formula, case, functional, remark, result
clean W(100) surface, "one impact of a neutral 25 eV He atom, incident along the normal, on a line that passes 0.81 Å from W at the top and 1.67 Å from W 1.5 Å below the top, slab at 0 K, depths below the host's highest atom, negative above it", r2SCAN molecular dynamics, "one trajectory, not a mean", ΔE_pot(t = 48 fs) 2.28 eV; ΔE_pot(t = 91.5 fs) 4.17 eV; ΔE_pot(t = 175.5 fs) 4.74 eV
"initially bare TiN(100), then modified (N replaced by O: 2.8 per nm²)", "recoil ejection of O from the surface, kick along the outward normal to the O atom, which has 5 O-Ti bonds to the surface and lies 0.14 Å below the highest atom, 0.71 nm² cell at 0 K, one trajectory after a recoil of 9.485 eV", r2SCAN molecular dynamics, -, ΔE_pot(t = 49.74 fs) 7.66 eV; ΔE_pot(t = 62.43 fs) 7.75 eV
"initially bare Si(100), with buckled dimers (p(2×2)), after adding 10.2 Cl per nm²", "one impact of a neutral 25 eV Ar atom, incident along the normal, on a line that passes 1.55 Å from Cl 0.7 Å below the top and 1.81 Å from Cl 1.9 Å below the top, slab at 0 K, depths below the host's highest atom, negative above it", r2SCAN molecular dynamics, "one trajectory, not a mean", ΔE_pot(t = 40.9 fs) 7.10 eV; ΔE_pot(t = 90.7 fs) 10.68 eV; ΔE_pot(t = 196.8 fs) 12.92 eV; ΔE_pot(t = 340.8 fs) 10.62 eV; ΔE_pot(t = 445.8 fs) 8.40 eV; ΔE_pot(t = 487.8 fs) 7.94 eV
α-cristobalite SiO2(101) with 4.9 Si-CH3 per nm², "recoil ejection of CH3 from the surface, kick along the outward normal to the group CH3 as a whole, which has 1 C-Si bond to the surface and whose C lies 0.70 Å below the highest atom, 1.63 nm² cell at 0 K, one trajectory after a recoil of 4.817 eV", r2SCAN molecular dynamics, -, ΔE_pot(t = 6.97 fs) 1.24 eV; ΔE_pot(t = 16.66 fs) 2.82 eV; ΔE_pot(t = 28.66 fs) 3.77 eV; ΔE_pot(t = 48.16 fs) 4.20 eV
clean Mo(110) surface, "one impact of a neutral 25 eV H atom, incident along the normal, aimed at a point 0.1 Å from the highest Mo atom, on a line that passes 0.10 Å from Mo at the top and 1.47 Å from Mo 2.1 Å below the top, slab at 0 K, depths below the host's highest atom, negative above it", r2SCAN molecular dynamics, "one trajectory, not a mean; leaves out the loss to the electrons, which may be larger", ΔE_pot(t = 5.2 fs) -2.28 eV; ΔE_pot(t = 6.1 fs) -1.25 eV; ΔE_pot(t = 46.4 fs) 0.70 eV
bare monoclinic HfO2(-111), "recoil ejection of Hf from the surface, kick along the outward normal to the Hf atom, which has 6 Hf-O bonds to the surface and lies 0.91 Å below the highest atom, 1.31 nm² cell at 0 K, one trajectory after a recoil of 17.38 eV", r2SCAN molecular dynamics, -, ΔE_pot(t = 143.48 fs) 13.48 eV; ΔE_pot(t = 187.42 fs) 14.11 eV; ΔE_pot(t = 246.3 fs) 14.21 eV
clean Pt(111) surface, "one impact of a neutral 6.8 eV Xe atom, incident at 30° from the normal, on a line that passes 0.61 Å from Pt at the top and 0.42 Å from Pt 2.3 Å below the top, slab at 0 K, depths below the host's highest atom, negative above it", r2SCAN molecular dynamics, "one trajectory, not a mean", ΔE_pot(t = 118.7 fs) 4.31 eV; ΔE_pot(t = 160.2 fs) 2.83 eV; ΔE_pot(t = 196.2 fs) 2.66 eV; ΔE_pot(t = 232.2 fs) 3.09 eV; ΔE_pot(t = 268.2 fs) 2.98 eV; ΔE_pot(t = 304.2 fs) 2.50 eV
bare 4H-SiC(11-20), "recoil ejection of C from the surface, kick along the outward normal to the C atom, which has 3 C-Si bonds to the surface and is outermost, 1.07 nm² cell at 0 K, one trajectory after a recoil of 10.97 eV", r2SCAN molecular dynamics, -, ΔE_pot(t = 4.13 fs) 1.18 eV; ΔE_pot(t = 8.68 fs) 3.56 eV; ΔE_pot(t = 13.15 fs) 5.57 eV; ΔE_pot(t = 19.85 fs) 6.99 eV; ΔE_pot(t = 27.96 fs) 7.66 eV; ΔE_pot(t = 39.42 fs) 8.61 eV
monolayer of MoS2, "one impact of a neutral 25 eV Ar atom, incident along the normal, aimed at a point 0.1 Å from the middle of the widest gap between the top atoms, on a line that passes 1.73 Å from S at the top and 1.87 Å from S at the top, slab at 0 K, depths below the host's highest atom, negative above it", r2SCAN molecular dynamics, "one trajectory, not a mean", ΔE_pot(t = 1.2 fs) -0.02 eV; ΔE_pot(t = 7.1 fs) 0.15 eV; ΔE_pot(t = 13.1 fs) 1.20 eV; ΔE_pot(t = 19.3 fs) 4.82 eV; ΔE_pot(t = 26.5 fs) 11.09 eV; ΔE_pot(t = 39.1 fs) 16.18 eV
"Si0.5Ge0.5(100)-(2×1), with one H on each dimer atom, then modified (H replaced by F: 6.5 per nm²)", "recoil ejection of SiF3 from the surface, kick along the outward normal to the group SiF3 as a whole, which has 1 Si-Ge bond to the surface and whose Si lies 0.98 Å below the highest atom, 1.22 nm² cell at 0 K, one trajectory after a recoil of 3.594 eV", r2SCAN molecular dynamics, -, ΔE_pot(t = 20.82 fs) 0.72 eV; ΔE_pot(t = 40.43 fs) 1.52 eV; ΔE_pot(t = 69.85 fs) 2.30 eV; ΔE_pot(t = 112.35 fs) 2.94 eV; ΔE_pot(t = 184.27 fs) 3.20 eV
graphite(0001), "one impact of a neutral 5 eV Ar atom, incident at 45° from the normal, on a line that passes 1.90 Å from C at the top and 0.92 Å from C at the top, slab at 0 K, depths below the host's highest atom, negative above it", r2SCAN molecular dynamics, "the total energy wasn't well conserved; one trajectory, not a mean", ΔE_pot(t = 1.3 fs) -0.03 eV; ΔE_pot(t = 15.6 fs) 0.08 eV; ΔE_pot(t = 28.6 fs) 0.58 eV; ΔE_pot(t = 44.2 fs) 1.62 eV; ΔE_pot(t = 46.8 fs) 1.73 eV; ΔE_pot(t = 62.4 fs) 1.79 eV
clean Cu(111) surface, "one impact of a neutral 5 eV Cl atom, incident along the normal, aimed at a point 0.1 Å from the highest Cu atom, on a line that passes 0.10 Å from Cu at the top and 1.36 Å from Cu 2.1 Å below the top, slab at 0 K, depths below the host's highest atom, negative above it", r2SCAN molecular dynamics, "the total energy wasn't well conserved; one trajectory, not a mean", ΔE_pot(t = 102.3 fs) 1.69 eV; ΔE_pot(t = 142.5 fs) 1.79 eV; ΔE_pot(t = 172.9 fs) 0.26 eV; ΔE_pot(t = 198.4 fs) -0.44 eV; ΔE_pot(t = 242.8 fs) 0.55 eV; ΔE_pot(t = 283 fs) -0.14 eV
bare α-Al2O3(1-102), "recoil ejection of O from the surface, kick along the outward normal to the O atom, which has 3 O-Al bonds to the surface and is outermost, 1.22 nm² cell at 0 K, one trajectory after a recoil of 11.69 eV", r2SCAN molecular dynamics, -, ΔE_pot(t = 58.03 fs) 10.11 eV; ΔE_pot(t = 73.91 fs) 10.13 eV
rearranged a-Si3N4 slab with NH2 and NH species, "one impact of a neutral 25 eV Ar atom, incident along the normal, on a line that passes 1.32 Å from N 3.1 Å below the top and 1.86 Å from N 2.8 Å below the top, slab at 0 K, depths below the host's highest atom, negative above it", r2SCAN molecular dynamics, "one trajectory, not a mean; a learned potential made the glass", ΔE_pot(t = 215.6 fs) 6.01 eV
"(0001) surface of ruthenium, initially bare, with 1.3 hydrogen atoms added per square nanometer", "recoil ejection of H from the surface, kick along the outward normal to the H atom, which has 3 H-Ru bonds to the surface and is outermost, 0.76 nm² cell at 0 K, one trajectory after a recoil of 3.067 eV", r2SCAN molecular dynamics, -, ΔE_pot(t = 2.29 fs) 0.54 eV; ΔE_pot(t = 5 fs) 1.57 eV; ΔE_pot(t = 8.83 fs) 2.44 eV; ΔE_pot(t = 13.66 fs) 2.75 eV; ΔE_pot(t = 22.12 fs) 2.90 eV